[HSE06-D3(BJ)//r2SCAN+rVV10] H/Ge(100)-(2×1) with H-Ge-Ge-H dimers, etch step (*Ge)2(*GeH)Ge(CH3) + H2O(g) → (*Ge)2Ge(CH3)(OH) + *GeH2 (H2O breaking the Ge-Ge dimer bond), supercell cross-section 1.28 nm² (remark: r2SCAN+rVV10 missed its lab check on barriers): Ea (from the adsorbed state) = 1.43 eV, saddle-point energy relative to the separated-reactant asymptote = 1.24 eV, Ea,rev = 1.07 eV, ΔE‡_overall (maximum of Ej − Ei with state j after state i) = 1.43 eV